First-principles data

BaMg2As2(100) surface in I4/mmm, No. 139, slab thickness = 12.9 Å by DFT (LDA) -> E_vac − E_CBM 3.6 eV
Pb7S5Se2(010) surface in P-1, No. 2, slab thickness = 8.5 Å by DFT-HSE06 -> E_vac − E_CBM 3.6 eV
In2AlNAs2 in I-4m2, (100) surface, 5.9 Å film by DFT-r2SCAN -> E_vac − E_CBM 4.6 eV
KAuTe2(100) surface in P4/mbm, No. 127, slab thickness = 12.1 Å by DFT-r2SCAN -> E_vac − E_CBM 4.3 eV
CdZn3Se2Te2 in P3m1, (11-20) surface, 4.2 Å film by DFT-r2SCAN -> E_vac − E_CBM 3.0 eV
Ca2BN2F(001) surface in Pnma, No. 62, slab thickness = 14.9 Å by DFT-PBEsol -> E_vac − E_CBM 2.2 eV
MgBi2O6 in P42/mnm, (001) surface, 14.7 Å film by DFT-r2SCAN -> E_vac − E_CBM 6.4 eV
Cd2SeTe in I-42d, (110) surface, 4.4 Å film by DFT-r2SCAN -> E_vac − E_CBM 3.5 eV
YAgSnTe3 in P21/m, (100) surface, 8.5 Å film by HISS+SOC -> E_vac − E_CBM 3.6 eV
In4AlP2Sb3(010) surface in Imm2, No. 44, slab thickness = 8.8 Å by DFT-r2SCAN -> E_vac − E_CBM 4.0 eV
Al2Se3 in P3m1, No. 156, two-dimensional crystal, number of layers: 2 by rVV10 (remark: doubtful: the smearing may have much effect on the result) -> E_vac − E_CBM 6.5 eV
LiScF4 in I41/a, (001) surface, 10.0 Å film by HSE12s -> E_vac − E_CBM 2.2 eV
NaBi3O4Br2(110) surface in Amm2, No. 38, slab thickness = 5.9 Å by DFT-r2SCAN -> E_vac − E_CBM 2.5 eV
BaAgSeF(100) surface in P4/nmm, No. 129, slab thickness = 8.6 Å by optB88-vdW -> E_vac − E_CBM 2.9 eV
MoSTe, sheet by HISS -> E_vac − E_CBM 3.9 eV
Zr2N2O(010) surface in C2/m, No. 12, slab thickness = 6.4 Å by HSE12s -> E_vac − E_CBM 2.6 eV
Si3Ge2Sn(100) surface in I-4m2, No. 119, H-capped slab of thickness 8.0 Å by DFT-PBEsol -> E_vac − E_CBM 3.6 eV
alpha-Bi2Te3, two-dimensional crystal, layer count 1 by r²SCAN+rVV10 -> E_vac − E_CBM 4.3 eV; vs experiment: Bi2Te3 (R-3m): electron affinity 5.2 eV
WTe2, Se substituting for Te in a sheet, 12.5% Se by DFT-HSE06 (remark: doubtful) -> E_vac − E_CBM 3.5 eV
InAl3P2Sb2(11-20) surface in P3m1, No. 156, slab thickness = 10.4 Å by HISS+SOC -> E_vac − E_CBM 3.7 eV
Hf4ZrS8Te2, point defect Zr_Hf^0 (5-fold site) in a sheet, calculated in a cell of 30 atoms by DFT (LDA) -> E_vac − E_CBM 5.3 eV
Ba2ThAg2Se5(010) surface in C2/m, No. 12, slab thickness = 4.3 Å by HISS -> E_vac − E_CBM 2.6 eV
GeO2(010) surface in Pna2_1, No. 33, slab thickness = 7.2 Å by DFT-r2SCAN -> E_vac − E_CBM 5.3 eV
BaAu2SnS4(010) surface in I222, No. 23, slab thickness = 3.8 Å by r²SCAN+SOC -> E_vac − E_CBM 3.7 eV
In2Si2Te5S, two-dimensional crystal by PBEsol+D3(BJ) (remark: doubtful) -> E_vac − E_CBM 4.5 eV
SrNiF4, (010) film, about 7 Å thick (on the ordered crystal's own axes), with H for the outermost F by HSE12s -> E_vac − E_CBM 1.8 eV
SrMgZn2F8(010) surface in Cmmm, No. 65, slab thickness = 10.6 Å by HSEsol -> E_vac − E_CBM 2.6 eV
VPt4S3Se7 in Cm, No. 8, two-dimensional crystal, layer count 1 by DFT-r2SCAN (remark: doubtful) -> E_vac − E_CBM 4.9 eV
Te2Se in R3m, sheet, 2 layers by HSEsol (remark: doubtful) -> E_vac − E_CBM 5.4 eV
CdSn4Se5 in I4/mmm, (100) surface, 8.4 Å film by DFT-HSE06 (remark: doubtful: this k-mesh is coarse for a metal) -> E_vac − E_CBM 3.7 eV
WMo4S5Se5 in Cm, sheet, 1 layer by EV93 (remark: doubtful) -> E_vac − E_CBM 3.6 eV
CsTl2NbTe4(100) surface in I-42m, No. 121, slab thickness = 20.5 Å by SCAN+rVV10 -> E_vac − E_CBM 3.9 eV